Computed values

Calculations on a neutral Pt-on-Ge antisite (site 2 of 3) in Ba₂Pt₃CuGe₄ [P4̄m2, No. 115] (30-site supercell) with r²SCAN+SOC yield an average DOS within approximately ±0.4 eV of the Fermi level of 0.511 states/eV per atom.
With SG4, we obtain for Zr₂PtPdAl₂ [Amm2, No. 38] an average DOS within approximately ±0.4 eV of the Fermi level of 0.625 states/eV per atom.
With vdW-DF-cx, we obtain for Te-site S in V₃Te₂ [I4/mmm, No. 139] (on 1 of 10 sublattice sites) an average DOS within approximately ±0.4 eV of the Fermi level of 0.750 states/eV per atom.
With OFR2, we obtain for a neutral Y self-interstitial in Mg₃Y₃CuZnGa [P3, No. 143] (27-site supercell) an average DOS within approximately ±0.4 eV of the Fermi level of 0.654 states/eV per atom.